Computed values

## Ta₂WSi₆ (space group C222, no. 21)
WC results
V/N: 14.1 Å³/atom

## RbNaZn₂P₂ (space group P-3m1, no. 164)
r2SCAN+rVV10 results
V/N: 22.5 Å³/atom

## BaW₂Se₆ (space group C2/m, no. 12)
HSE06 results
V/N: 28.6 Å³/atom

## V₃GaO₆ (space group R3, no. 146)
MACE-MPA-0 (machine-learned potential) results
V/N: 10.5 Å³/atom